Q: What does PET-MAD-S 1.6 (machine-learned potential) give for Ag3AsSe4 (Pmn21, no. 31)?
A: The shear modulus (Hill average) is 11.37 GPa, the Young's modulus (Hill average) is 31.06 GPa, the highest zone-centre vibration of the computed cell is 263.1 cm⁻¹, the Poisson's ratio (Hill average) is 0.365, the longitudinal speed of sound in a polycrystal is 3.017 km/s and the transverse speed of sound in a polycrystal is 1.389 km/s.

Q: What does r²SCAN give for the (001) surface of TiNb2 (Cmcm) (4.7 Å film)?
A: The density of states within about 0.2 eV of the Fermi level is 1.188 states/eV per atom.

Q: What does GGA-PBEsol give for Li4SeO5 (C2/c, no. 15)?
A: The computed widest gap near the Fermi level is 2.610 eV and the computed gap between filled and empty levels is 2.610 eV.

Q: What does HSE12 give for the (100) surface of Fr2NbSeBr5 (I4mm) (7.6 Å film)?
A: The ionization potential is 6.95 eV.

Task: estimate the GGA-PBEsol result for the (001) surface plane of Co-Cu compound Co8Cu (I4/mmm, no. 139) (d_slab = 5.2 Å) (remark: doubtful).
Answer: spin polarisation near the Fermi level -77.72 %

Task: estimate the GGA-PBEsol result for the (0001) surface plane of Ni-Sn compound Ni3Sn4 (R-3m, no. 166) (d_slab = 8.7 Å).
Answer: surface energy 0.90 J/m²

Task: estimate the GGA-PBEsol result for the cesium rubidium scandium sulfide CsRb3Sc4S8 (R3m, no. 160).
Answer: bulk modulus 51 GPa

Q: What does r²SCAN give for Ga_Cd (site 1 of 2) in cadmium zinc sulfide CdZnS2 (Cm, no. 8) (substituted fraction x = 1/8)?
A: The substitution energy is 1.36 eV.

Task: estimate the r²SCAN result for the (001) surface plane of barium scandium oxide Ba2ScO4 (I4/mmm, no. 139) (d_slab = 13.2 Å).
Answer: work function 4.32 eV

Task: estimate the r2SCAN+D3(BJ)-ATM result for the (100) surface plane of barium calcium cadmium antimonide BaCaCdSb2 (Cmc21, no. 36) (d_slab = 9.4 Å).
Answer: computed band gap 1.08 eV

Q: What does SOGGA give for RbMoPO5Cl (100) (P4/nmm, no. 129) (d_slab = 9.7 Å)?
A: The ionization potential is 4.85 eV.

Q: What does HSE12 give for Sr_Ba in barium zirconium oxide Ba6ZrO8 (I4/mmm, no. 139) (substituted fraction x = 1/12)?
A: The computed widest gap near the Fermi level is 4.443 eV and the computed gap between filled and empty levels is 4.443 eV.

Task: estimate the HSE06 result for Va_Ta⁰ (6-fold site) in tantalum germanide Ta3Ge2 (P4/mbm, no. 127) (supercell of 30 atoms).
Answer: density of states within about 0.4 eV of the Fermi level 0.319 states/eV per atom

Q: What does GGA-PBEsol give for the (100) surface plane of Sc-Ru-Co compound Sc6RuCo (I4/mmm, no. 139) (d_slab = 8.9 Å)?
A: The mean distance to the nearest neighbour is 2.709 Å, the distance between the film's outermost nuclei is 6.687 Å and the shortest distance between two atoms is 2.482 Å.

Task: estimate the AK13 result for Mg_Ti in tetragonal perovskite BTO (25% Mg substitution).
Answer: net spin moment of the cell 2.003 μB and largest spin moment on one atom 0.184 μB

Q: What does LDA give for the sodium ruthenium lead oxide NaRuPb2O6 (P21/c, no. 14)?
A: The density of states within about 0.4 eV of the Fermi level is 0.384 states/eV per atom, the spin polarisation near the Fermi level is 7.12 % and the largest spin moment on one atom is 0.723 μB.